First-principles data

1. BAl$_3$As$_2$P$_2$ (Pm): vdW-DF2 theoretical VBM–CBM gap 1.0 eV
2. MgNi$_2$Te$_3$ (P6$_3$22), -1.6% biaxial strain parallel to (0001): DFT-HSE06 theoretical VBM–CBM gap 0.0 eV